When the (001) surface of Zr8CN2 (space group C2/m) (ending in Zr4N over C) is calculated with r2SCAN, the change in distance of the outermost N atoms from the slab midplane on relaxation is -0.05 Å.